Calculated properties

According to HSE06 on r2SCAN geometries, an O atom (bonded to 1 In and 2 Ga; 3.09 Å from the defect) at an O vacancy (charge +2; the missing O was bonded to 1 In and 2 Ga; nearest metals Ga at 2.1 Å, In at 2.1 Å, Ga at 2.2 Å, Ga at 2.6 Å and Ga at 3.4 Å) in non-crystalline In-Ga oxide of metal composition In:Ga = 1:2 (remark: such values missed their lab check; a learned potential made the glass) has a C_Q(¹⁷O) of 5.14 MHz.